## Zr3TaC2N2 (R-3m), (11-20) surface, 8.0 Å film
r2SCAN+SOC results
DOS within ~0.2 eV of EF: 0.386 states/eV per atom

## Mg4PdZn2 (R-3m)
DFT-PBEsol results
lowest optical-branch frequency at the BZ center (negative for an imaginary mode): 79.62 cm-1

## fluorite-type PtAl2 (Fm-3m, #225), Cr_{Al}, 1 in 16
MACE-MPA-0 (machine-learned potential) results
substitution energy: 2.15 eV

## BaPd2InAl (P4/nmm, #129), (100) surface, 6.8 Å film
DFT-r2SCAN results
work function: 3.41 eV

## Hf6GaBi2 (P-62m, #189)
r2SCAN+SOC results
DOS within ~0.2 eV of EF: 0.317 states/eV per atom

## Ti3Nb2CN4 (C2/m)
DFT-r2SCAN results
cell parameter a: 10.20 Å
b lattice parameter: 3.050 Å
lattice constant c: 7.505 Å
interaxial angle β in the conventional cell: 119.6 degrees

## CaMn2SnO6 (R3, #146)
r2SCAN+rVV10 results
largest local magnetic moment (spin contribution): 4.065 μB

## In2TiF6 (C2/m, #12)
DFT-PBEsol results
ΔEf: -2.65 eV/atom